formula & method & remark & result \\
\hline
adsorbed Ir monomer at a type-B step (triangular microfacet) on Cu(111) & RPBE & the same calculation in r2SCAN+rVV10 missed its lab check on barriers; the adatom is metastable, as it's lower once it enters or rearranges the surface & activation energy for adatom hopping on the upper terrace 0.107 eV; barrier to adatom hopping along the ascending step edge, on the lower terrace side 0.485 eV; step-down diffusion barrier via the hopping mechanism, relative to the upper-edge site 0.897 eV; Ehrlich–Schwöbel barrier via hopping (saddle-point energy at the step minus that on the terrace) 0.790 eV; E_a for step descent by exchange (initial state at the upper step edge) 0.058 eV; Ehrlich-Schwoebel (ES) barrier, exchange mechanism, as descent saddle minus terrace saddle -0.049 eV \\
single Ru adatom at a square-microfaceted A step of Ru(0001) whose edge has Ge in every third site & GGA-PBEsol & the same calculation in r2SCAN+rVV10 missed its lab check on barriers; functionals disagree on its spin; the added element's arrangement is assumed & activation energy for adatom hopping on the upper terrace 0.733 eV; barrier to adatom hopping along the ascending step edge, on the lower terrace side 1.571 eV; step-down diffusion barrier via the hopping mechanism, relative to the upper-edge site 0.930 eV; Ehrlich–Schwöbel barrier via hopping (saddle-point energy at the step minus that on the terrace) 0.418 eV; E_a for step descent by exchange (initial state at the upper step edge) 0.409 eV; Ehrlich-Schwoebel (ES) barrier, exchange mechanism, as descent saddle minus terrace saddle -0.103 eV \\
Ag self-adatom at a close-packed step on Ag(100) & GGA-PBEsol & the same calculation in r2SCAN+rVV10 missed its lab check on barriers & activation energy for adatom hopping on the upper terrace 0.538 eV; barrier to adatom hopping along the ascending step edge, on the lower terrace side 0.332 eV; step-down diffusion barrier via the hopping mechanism, relative to the upper-edge site 0.713 eV; Ehrlich–Schwöbel barrier via hopping (saddle-point energy at the step minus that on the terrace) 0.223 eV; E_a for step descent by exchange (initial state at the upper step edge) 0.581 eV; Ehrlich-Schwoebel (ES) barrier, exchange mechanism, as descent saddle minus terrace saddle 0.091 eV \\
single Mo adatom at a close-packed step of Rh(100) & r²SCAN+rVV10 & this method missed its lab check on barriers; the program warned about an electronic state; the slab's magnetism may be an artefact & activation energy for adatom hopping on the upper terrace 1.324 eV; barrier to adatom hopping along the ascending step edge, on the lower terrace side 0.993 eV; step-down diffusion barrier via the hopping mechanism, relative to the upper-edge site 1.763 eV; Ehrlich–Schwöbel barrier via hopping (saddle-point energy at the step minus that on the terrace) 0.822 eV; E_a for step descent by exchange (initial state at the upper step edge) 0.498 eV; Ehrlich-Schwoebel (ES) barrier, exchange mechanism, as descent saddle minus terrace saddle -0.443 eV \\
single Co adatom at an A step (with a square microfacet) of Ni(111) & r²SCAN+rVV10 & this method missed its lab check on barriers & activation energy for adatom hopping on the upper terrace 0.046 eV; barrier to adatom hopping along the ascending step edge, on the lower terrace side 0.435 eV; step-down diffusion barrier via the hopping mechanism, relative to the upper-edge site 0.562 eV; Ehrlich–Schwöbel barrier via hopping (saddle-point energy at the step minus that on the terrace) 0.616 eV; E_a for step descent by exchange (initial state at the upper step edge) 0.395 eV; Ehrlich-Schwoebel (ES) barrier, exchange mechanism, as descent saddle minus terrace saddle 0.449 eV \\
a single Ir adatom at a B step (with a triangular microfacet), with Cu in every second site of its edge, of Ir(111) & RPBE & the same calculation in r2SCAN+rVV10 missed its lab check on barriers; the adatom is metastable, as it's lower once it enters or rearranges the surface; the added element's arrangement is assumed & activation energy for adatom hopping on the upper terrace 0.439 eV; barrier to adatom hopping along the ascending step edge, on the lower terrace side 0.618 eV; step-down diffusion barrier via the hopping mechanism, relative to the upper-edge site 1.236 eV; Ehrlich–Schwöbel barrier via hopping (saddle-point energy at the step minus that on the terrace) 0.483 eV; E_a for step descent by exchange (initial state at the upper step edge) 0.513 eV; Ehrlich-Schwoebel (ES) barrier, exchange mechanism, as descent saddle minus terrace saddle -0.240 eV \\
single Pd adatom at a close-packed step of W(110) & r²SCAN+rVV10 & this method missed its lab check on barriers; the slab's magnetism may be an artefact & activation energy for adatom hopping on the upper terrace 0.524 eV; barrier to adatom hopping along the ascending step edge, on the lower terrace side 0.356 eV; step-down diffusion barrier via the hopping mechanism, relative to the upper-edge site 0.771 eV; Ehrlich–Schwöbel barrier via hopping (saddle-point energy at the step minus that on the terrace) 0.404 eV \\
a single W adatom at an A step (with a square microfacet) of Al(111) & GGA-PBEsol & the same calculation in r2SCAN+rVV10 missed its lab check on barriers; the search for paths was incomplete; the adatom is metastable, as it's lower once it enters or rearranges the surface; it may sink or react before it hops & activation energy for adatom hopping on the upper terrace 0.151 eV; barrier to adatom hopping along the ascending step edge, on the lower terrace side 0.634 eV \\
a single Ir adatom at an A step (with a square microfacet) of Co(0001) & RPBE & the same calculation in r2SCAN+rVV10 missed its lab check on barriers & activation energy for adatom hopping on the upper terrace 0.124 eV; barrier to adatom hopping along the ascending step edge, on the lower terrace side 0.564 eV; step-down diffusion barrier via the hopping mechanism, relative to the upper-edge site 0.979 eV; Ehrlich–Schwöbel barrier via hopping (saddle-point energy at the step minus that on the terrace) 0.798 eV; E_a for step descent by exchange (initial state at the upper step edge) 0.142 eV; Ehrlich-Schwoebel (ES) barrier, exchange mechanism, as descent saddle minus terrace saddle -0.038 eV \\
adsorbed Cu monomer at a type-B step (triangular microfacet) on Pt(111) & r²SCAN+rVV10 & this method missed its lab check on barriers; the slab's magnetism may be an artefact & activation energy for adatom hopping on the upper terrace 0.182 eV; barrier to adatom hopping along the ascending step edge, on the lower terrace side 0.309 eV; step-down diffusion barrier via the hopping mechanism, relative to the upper-edge site 0.524 eV; Ehrlich–Schwöbel barrier via hopping (saddle-point energy at the step minus that on the terrace) 0.332 eV; E_a for step descent by exchange (initial state at the upper step edge) 0.777 eV; Ehrlich-Schwoebel (ES) barrier, exchange mechanism, as descent saddle minus terrace saddle 0.585 eV \\